Calculated properties

Calculations on the etch step (*N)SiF3 + HF(g) + HF(g) → *NH + HF(g) + SiF4(g) (HF breaking the last Si-N back bond, with a second HF as the proton's relay; once the site has reacted with 2 HF) on amorphous Si3N4 terminated with 4.3 F atoms and 4.3 NH groups per nm² (at the Si that starts bonded to F at 1.57, F at 1.57, F at 1.58 and N at 1.68 Å, whose 1.68 Å bond breaks, 1.16 nm² cell) with r²SCAN+rVV10 (remark: its edge-sharing tetrahedra may be unusually reactive; one patch of a glass that a learned potential made; one site of one small amorphous model; the reference surface relaxed to a lower form; the surface is metastable, as it has a lower form) yield a calculated gap of the thin slab with its surface states (after the step, with any gaseous product gone) of 4.20 eV.
Calculations on the etch step (*Si)GeH2Cl + HF(g) → *SiH + GeH2ClF(g) (HF breaking the last Ge-Si back bond) on H-Si(111) surface with each top Si atom singly terminated (1.15 nm² cell) with HSE06-D3(BJ)//r²SCAN+rVV10 (remark: its k-points omit Γ, so the gap may be too wide) yield a calculated gap of the thin slab with its surface states (before the step) of 1.85 eV, a highest occupied level of the slab (before the step, relative to vacuum) of -5.58 eV, a lowest unoccupied level of the slab (before the step, relative to vacuum) of -3.72 eV, a calculated gap of the thin slab with its surface states (at the transition state) of 1.85 eV, a calculated gap of the thin slab with its surface states (after the step, with any gaseous product gone) of 1.85 eV and a highest occupied level of the slab (after the step, with any gaseous product gone, relative to vacuum) of -5.27 eV.
Calculations on the etch step (*CH2)(*O)2SiF + HF(g) → (*CH2)(*O)SiF2 + *OH (HF breaking the Si-O back bond; CH2 in place of one of the site's O neighbours) on α-cristobalite SiO2(101) surface with 4.9 single silanols/nm² (1.63 nm² cell) with HSE06-D3(BJ)//r²SCAN+rVV10 yield a calculated gap of the thin slab with its surface states (before the step) of 7.74 eV, a highest occupied level of the slab (before the step, relative to vacuum) of -9.10 eV, a lowest unoccupied level of the slab (before the step, relative to vacuum) of -1.35 eV, a calculated gap of the thin slab with its surface states (at the transition state) of 7.48 eV and a calculated gap of the thin slab with its surface states (with the products adsorbed) of 7.60 eV.